Simulation summary

formula; system; functional; remark; theoretical mean energy of the second-lowest Se p level in the gap (above the valence band edge) [eV]; theoretical bottom of the second-lowest Se p level in the gap (above the valence band edge) [eV]; theoretical top of the second-lowest Se p level in the gap (above the valence band edge) [eV]; filling of the second-lowest Se p level in the gap [%]; share on Se of the second-lowest Se p level in the gap [%]
SnO2:Se (P42/mnm, 1.04% of O sites, [Se] = 5.7×10²⁰ cm⁻³); q = 0 dopants in a periodic supercell, undoped-host r2SCAN lattice parameters, site symmetry C_s, scalar-relativistic; TASK on r²SCAN geometries; "not checked against measurements; another form is close in energy, and other methods may prefer it"; 0.70; 0.70; 0.71; 100; 47